Calculated properties

PET-MAD-S 1.6 (machine-learned potential) gives Ru<sub>2</sub>Pb<sub>3</sub> [P-4c2] an E<sub>f</sub> of 0.27 eV per atom. HSE06@PBE predicts that MgCdZn2S4 [Amm2] (+2.4% biaxial strain in the (010) plane) has a calculated smallest valence-to-conduction band gap at the same k-point of 2.743 eV. SevenNet-0 (machine-learned potential) gives HfSi<sub>3</sub>C<sub>4</sub> [P3m1] (keeping the TiSi<sub>3</sub>C<sub>4</sub> lattice) a second-order elastic constant C<sub>44</sub> of 21.01 GPa. GGA-PBE predicts that an isolated sheet of Sn<sub>2</sub>PtS<sub>4</sub>Se<sub>2</sub> (-1.6% in-plane biaxial strain) has an ionization potential (IP) of 6.15 eV. WC gives Fe<sub>2</sub>GaO<sub>4</sub> [Imma] (+1% equibiaxial strain in (100)) a largest single-site spin moment (m<sub>max</sub>) of 3.646 μB. rev-vdW-DF2 gives zinc-blende HfC (under uniaxial strain of +1.2% in the [111] direction) a lowest Γ-point phonon frequency excluding acoustic modes (imaginary reported as negative) of 548.2 cm^-1. GGA-PBEsol predicts that ZnMg [P4/mmm] has a cell volume per atom of 17.2 Å³ per atom. PET-MAD-S 1.6 (machine-learned potential) predicts that Sn<sub>2</sub>HgSeTe<sub>2</sub> [P-3m1] has a cell volume per atom of 29.4 Å³ per atom. GGA-PBE predicts that YSc<sub>2</sub>N<sub>3</sub> [P-3m1] (under 12 GPa pressure) has a cell volume per atom of 11.8 Å³ per atom. HSE predicts that HAsTe<sub>3</sub> [R-3] has a calculated energy gap of 0.00 eV. PET-OMat-S (machine-learned potential) gives TiHf<sub>2</sub>NbSi<sub>4</sub> [Pmmm] a bulk modulus B of 132 GPa. MACE-MPA-0 (machine-learned potential) predicts that Zr10AlPb6Sn [P-31m] has a G<sub>Hill</sub> of 60.37 GPa, a VRH-averaged elastic modulus E of 152.7 GPa, a second-order elastic constant C<sub>11</sub> of 204.3 GPa, a second-order elastic constant C<sub>12</sub> of 78.97 GPa, a second-order elastic constant C<sub>13</sub> of 59.95 GPa and a second-order elastic constant C<sub>33</sub> of 172.1 GPa.